DFT results

DFT (r2SCAN) predicts that LuOsAl in Pnma, orthorhombic has a ρ_calc of 11.91 g/cm^3, an E_compound − E_competing phases of 63 meV atom⁻¹, a cohesive energy of 5.83 eV atom⁻¹ and a Fermi-level density of states of 0.55 per eV per atom.